DFT results

hexagonal tungsten disilicide, Pd atom occupying a Si lattice site, on 1 of 18 sublattice sites | PBEsol | calculated gap between filled and empty levels 0.000 eV